First-principles data

crystal, functional, remark, result
CH3CH2CH2CH3(ads) → CH3CH2CH2CH2(ads) + H(ads) on NiAl(110) with mixed Al/Ni termination, harmonic transition-state theory on optB88-vdW//rev-vdW-DF2, the same calculation in rev-vdW-DF2 missed its lab check on barriers, "log10 of the forward rate constant in s⁻¹ (200 °C) -2.1; log10 of the forward rate constant in s⁻¹ (300 °C) 0.4; log10 of the forward rate constant in s⁻¹ (400 °C) 2.1; log10 of the backward rate constant in s⁻¹ (300 °C, per site at unit coverages) 7.7; log10 of the reaction probability per collision from the gas (300 °C) -11.4"
CH3CH2C(O)CCCHCHC(a) → CH3CH2C(C)O(a) + CCHCHC(a) on the molybdenum (321) surface, harmonic transition-state theory on RPBE//rev-vdW-DF2, -, "log10 of the forward rate constant in s⁻¹ (200 °C) 2.2; log10 of the forward rate constant in s⁻¹ (300 °C) 4.1; log10 of the forward rate constant in s⁻¹ (400 °C) 5.5; log10 of the backward rate constant in s⁻¹ (300 °C, per site at unit coverages) -1.6"